Simulation summary

r2SCAN+rVV10 and r2SCAN gives Mg2HgTe3 (space group Cc) (remark: signs depend on the cell's orientation) a piezoelectric modulus d31 of 2.0 pC/N, a piezoelectric modulus d32 of 1.8 pC/N, a piezoelectric modulus d33 of -3.6 pC/N and a piezoelectric modulus d35 of 0.7 pC/N.
r²SCAN predicts that KSbP₂S₆ (space group P2₁) has an E above hull of 0.0 meV atom⁻¹, a cohesive energy (E_coh) of 3.37 eV per atom, a calculated density of 2.69 g/cm3 and a DFT+SOC formation energy of -0.578 eV per atom.
r2SCAN+rVV10 gives BaCaMgSbP (space group Cmc2₁) (T = 300 K) a lattice contribution to the thermal conductivity of 2.7 W m⁻¹ K⁻¹, an isotopically pure κ_ph of 2.7 W m⁻¹ K⁻¹, a κ_L at 100 nm grain size of 1.8 W m⁻¹ K⁻¹, a phononic thermal diffusivity of 2.1 mm²/s, a constant-volume volumetric heat capacity ρc_v of 1.30 MJ/(m³ K) and a heat-capacity-weighted anharmonic linewidth-to-frequency ratio in percent of 1.4.
r²SCAN predicts that Pd₂F₅ (space group C2/c) (remark: has imaginary modes; may be too low, without LO-TO splitting) has an ω_max of 487 cm^-1.